DFT results

The reaction GaCl3(g) + H* → GaCl2* + HCl(g) (exchange with a surface group; the two bonds swap partners) at a surface Si atom on H-covered Si(001)-2×1 (2.36 nm² cell) was studied in r2SCAN+rVV10, where its d_Ga-Si (new bond, final state) equals 2.36 Å.